DFT results

Compound & Symmetry & System & Functional & Remark & Result \\
\hline
bare amorphous Al2O3 & - & ligand transfer O* + MoF6 → O-MoF5* + F*, which hands F to a top Al atom (originally bonded to 3 O), 1.11 nm² cell & r²SCAN+rVV10 & not checked against measurements; a higher saddle may lie on the way; one patch of a glass that a learned potential made & E$_{TS}$ − E$_{separated}$ reactants -2.47 eV; reverse barrier 0.10 eV \\
near-interface Zn_Hf in an a-HfO$_2$/a-InGaZnO$_4$ stack & - & 2.6 Å into the amorphous HfO2 from interface 2, at a site bonded to 6 O & r2SCAN & one site in one model; shallow levels aren't counted; includes a wider rearrangement of the stack & most stable defect charge state with the Fermi energy at the amorphous InGaZnO$_4$ valence-band edge 1 e; thermodynamically stable charge state for E$_F$ at the a-InGaZnO$_4$ CBM -2 e \\
Ge on Ga's site with added H near the interface of Al2O3 on GaN(0001) & - & 3.5 Å into the GaN from interface 1, the Ga face, (0001), of GaN against Al2O3 & HISS & one site in one model; shallow levels aren't counted; the passivant doesn't stay bonded at the defect; its depth differs with its charge & preferred charge state in the p-type limit (Fermi level at the GaN VBM) 2 e; q (E$_F$ at GaN CBM) 0.00 e \\
the gas-phase dissociation WCl5(py) → WCl5 + pyridine & - & py: pyridine & r²SCAN-D4//ωB97X-D3(BJ) & not checked against measurements & dissociation energy at 0 K 1.28 eV \\
silicon-I & - & platinum–sulfur defect pair (Pt$_\text{Si}$–S$_\text{Si}$), charge 0, spin 1, about C3v symmetry, nucleus: S with 3 Si at 2.32 Å and 1 Pt at 2.42 Å, part of the defect, 2.42 Å from the atom with the most spin & HSE06 & the ground state is unsure; sensitive to the k-mesh; rough, as it's sensitive to the k-mesh; the isotropic part lacks core polarization & ³³S A-tensor eigenvalue with the smallest absolute value -4.70 MHz; ³³S HFC tensor principal component (intermediate in magnitude) -4.70 MHz; largest-magnitude principal value of the ³³S hyperfine tensor -6.75 MHz \\
antipolar Pbca ZrO$_2$ (010) slab in vacuum (6 cation layers) & - & indexed on a 10.1 × 5.3 × 5.1 Å cell, with 2 HF taken up on each face per 51 Å² cell & PBEsol on r²SCAN+rVV10 geometries & not checked against measurements; the bare film is only metastable & integral adsorption energy per HF, starting from the uncovered film (negative for exothermic uptake) -2.341 eV \\
non-crystalline silicon oxycarbide containing 9 atom % C but no H (simulation cell Si$_{42}$C$_{10}$O$_{64}$) & - & reaction Si-C + HCl → Si-Cl + H-C of one molecule with one Si-C bond, at one 1.88 Å bond picked for a low product, with the attacked Si bonded to 3 O and 1 C, and the leaving C to 4 Si at angles of 108°, 110° and 128° to the bond & transition-state theory on r²SCAN+rVV10 & not checked against measurements; the glass is a bond-switching model; other bonds change too; the highest of 2 saddles; no tunnelling or back reaction & log₁₀(k$_0$/s⁻¹) at 900 °C, with the zero-point term absorbed into the prefactor k$_0$ 11.6 \\
bare monoclinic HfO2(001) & - & surface O atom (bonded to 2 Hf, and to C of the adsorbate; 0.2 Å above the adsorbate-free surface's top heavy atom; one of 2 alike) beside intact adsorbed CoCp(CO)2, coverage 0.95 per nm² & PBEsol ΔSCF on r²SCAN+rVV10 geometries & its lab check passed, but had no case like this; the surface is metastable, as it has a lower form; a bond of the surface opens; less sure, as electrons probably drifted into a level that the hole pulls down & E$_B$(O 1s) (adsorbate-free surface E$_{vac}$ = 0, calibrated to one experimental line) 537.44 eV; O 1s CLS relative to the substrate component 1.26 eV \\
ordered Si$_{0.5}$Ge$_{0.5}$ & No. 216 & silicon recoil atom, bonded to 4 Ge, 144-atom cell at 0 K, kicked along [-1 0.15 0.55], 46° from pointing at a bonded neighbour, on a line that passes 1.1 Å from the Ge atom 4.5 Å ahead & r²SCAN molecular dynamics & not checked against measurements & E$_{stored}$ (relaxed defects, E$_{PKA}$ = 29.7 eV) 2.95 eV \\
Mo(PF$_3$)$_5$ adsorbed on Mo(110) with an I precoverage of 3.4 nm⁻² & - & 1.75 nm² cell & r²SCAN+rVV10//rev-vdW-DF2 & the same calculation in rev-vdW-DF2 missed its lab check on clean surfaces; an adsorbed state may be short-lived & formation energy relative to Mo(s), HF(g), PH$_3$(g) and H$_2$(g) -12.85 eV \\
α-GeSe & Pnma & Au on Ge's site & DD-RSH-CAM & - & Au–Se nearest-neighbour bond length for charge 0 2.45 Å; Δr(Au) from the lattice site, q = 0 0.85 Å; Au–Se nearest-neighbour bond length for charge -1 2.48 Å; Δr(Au) from the lattice site, q = -1 0.92 Å; Au–Ge nearest-neighbour bond length for charge -3 2.53 Å; Δr(Au) from the lattice site, q = -3 0.80 Å \\
bare Al(111) & - & ordered monolayer of the thiol C11H24S (R-SH → RS* + ½ H2, R = undecyl), 3.63 molecules per nm², 1 per cell & rev-vdW-DF2 & this kind of calculation missed its lab check; such changes were mostly too negative; a thicker slab binds a little more weakly & work function shift relative to the uncoated surface -0.82 eV \\
short-circuited W(001)/Hf$_{0.5}$Zr$_{0.5}$O$_2$(001)/W(001) capacitor with the film in the ferroelectric Pca2_1 phase & - & 8 cation planes thick, ordered alloy, bcc W strained to fit the film, abrupt single-domain model, polarization counted from cubic fluorite & LDA on r²SCAN+rVV10 geometries & not checked against measurements; the electrode is strained by up to 5.2% & through-thickness electric field in the film (positive along P, negative against it) 1.7 MV/cm \\
Si diffusion along the Σ7 (321)[-111] symmetric tilt grain boundary in fcc Ir & - & - & r2SCAN & this method missed its lab check & diffusion activation energy along [$\bar{1}$11], including any defect formation 2.39 eV; diffusion activation energy along [1$\bar{4}$5], including any defect formation 2.51 eV; activation energy in the easiest direction minus the bulk value -0.83 eV; ΔQ + E$_{seg}$ for the direction of lowest activation energy, with ΔQ = Q$_{gb}$ − Q$_{bulk}$ -1.74 eV \\
inward nitrogen diffusion at PtSi(011) (Si-terminated) & - & axes b < a < c, 1.3 N atoms/nm², from its most stable site up to 2.37 Å deep to that 2.37 to 4.73 Å deep & RPBE on rescaled rev-vdW-DF2 geometries & not checked against measurements; a whole plane shifted sideways, so it may depend on the slab's size & zero-point-exclusive overall barrier height 1.34 eV \\
amorphous In-Zn-O with In:Zn = 5:1 & - & O atom (bonded to 4 In; 3.21 Å from the defect) at an O vacancy holding two H (charge +2; as one H on metal and a hydroxyl; the missing O was bonded to 3 In; nearest metals In at 1.9 Å, In at 2.2 Å, In at 2.7 Å, In at 3.1 Å and In at 3.3 Å) & HSE06 on r²SCAN geometries & such values missed their lab check; a learned potential made the glass; the sign means little, as η is near 1 & ¹⁷O quadrupole coupling C_Q (eQV_zz/h) -2.72 MHz \\